Calculated properties

formula & symmetry & system & functional & remark & γ (relative to bulk and molecular H2) [J/m²] \\
\hline
hexagonal diamond Sn & P63/mmc & (0001) surface, 7.7 Å film, hydrogen-capped & DFT (LDA) & doubtful: it includes the strain energy of another functional's geometry & 0.325 \\